{"compound": "(OH + H)/Si(100)-(2×1) (one pair per dimer, all OH on one side of the row)", "system": "surface Si atom (bonded to H and 2 Si, and to F of the adsorbate; 1.5 Å below the adsorbate-free surface's top heavy atom) beside reacted F2 (split into 2 × F (on Si)), surface coverage 0.85 nm⁻²", "method": "HSE06 ΔSCF on r2SCAN+rVV10 geometries", "remark": "other products may be lower", "core-level Si 2p3/2 binding energy (from the vacuum level of the adsorbate-free surface, calibrated to one measured line) [eV]": 105.00, "core-level Si 2p3/2 binding-energy shift (relative to the substrate's own line) [eV]": 1.32}